Computed values

Compound	Symmetry	System	Theory	Remark	Result
Sn4PtSe10 (tin platinum selenide)	P-3m1, #164	under uniaxial strain of +1% in the [11-20] direction	r2SCAN+rVV10	-	E_strained − E_unstrained 0.824 meV atom⁻¹; uniaxial stress (+ tensile, − compressive) 0.993 GPa
CaZn3O4 (calcium zinc oxide)	Amm2, #38	+2% biaxial strain in (010), no Poisson relaxation	LDA	-	E_strained − E_unstrained 10.21 meV atom⁻¹; direction-averaged in-plane stress σip (positive for tension) 6.072 GPa
Ti3C2Ge	P63/mmc, #194	under uniaxial strain of -1% in the [1-100] direction	PET-OMAD-S (machine-learned potential)	-	E_strained − E_unstrained 1.032 meV atom⁻¹; uniaxial stress (+ tensile, − compressive) -2.797 GPa
Cd3Zn3S5Se	P3m1	+3% uniaxial strain along [11-20]	Stillinger-Weber (force field)	-	E_strained − E_unstrained 6.570 meV atom⁻¹; uniaxial stress (+ tensile, − compressive) 3.084 GPa
MgCd3Se4 (magnesium cadmium selenide)	Amm2, #38	under uniaxial strain of -1.5% in the [100] direction	MACE-MPA-0+D3(BJ) (machine-learned potential)	-	E_strained − E_unstrained 0.744 meV atom⁻¹; uniaxial stress (+ tensile, − compressive) -0.570 GPa
AuCu3Sn4 intermetallic	P-3m1, #164	[11-20]–[1-100] shear strain: +1.2%	PET-MAD-S 1.6 (machine-learned potential)	-	E_strained − E_unstrained 0.161 meV atom⁻¹; shear stress 0.212 GPa
Nb2MoO6 (niobium molybdenum oxide)	P42/mnm, #136	under uniaxial strain of -0.75% in the [001] direction	PET-OMat-S (machine-learned potential)	doubtful: it relaxed to a cell whose proportions differ from the given one's by over 8%	E_strained − E_unstrained 0.248 meV atom⁻¹; uniaxial stress (+ tensile, − compressive) -0.939 GPa
ScGa2AlN4 (scandium gallium aluminum nitride)	Pm, #6	uniaxial ε_[010] = +2%, ε⊥ = 0	PBE	-	E_strained − E_unstrained 4.151 meV atom⁻¹; uniaxial stress (+ tensile, − compressive) 5.530 GPa
SnSi2Ge3	P3m1, #156	under uniaxial strain of +2.4% in the [1-100] direction	GFN1-xTB (tight binding)	-	E_strained − E_unstrained 3.717 meV atom⁻¹; uniaxial stress (+ tensile, − compressive) 1.961 GPa
In2Al3N5	R3m	+2% biaxial strain in the (0001) plane, other dimensions held	PET-MAD-S 1.6+D3(BJ) (machine-learned potential)	-	E_strained − E_unstrained 13.01 meV atom⁻¹; direction-averaged in-plane stress σip (positive for tension) 8.021 GPa
Sc3AlN4 (scandium aluminum nitride)	Pm, #6	-2% equibiaxial strain in (010)	SevenNet-l3i5 (machine-learned potential)	doubtful	E_strained − E_unstrained 4.305 meV atom⁻¹; direction-averaged in-plane stress σip (positive for tension) -2.466 GPa
PbSb2O6-type SrSb2O6	-	+1.5% equibiaxial strain in (0001)	PBE+D3(BJ)	-	E_strained − E_unstrained 5.252 meV atom⁻¹; direction-averaged in-plane stress σip (positive for tension) 3.663 GPa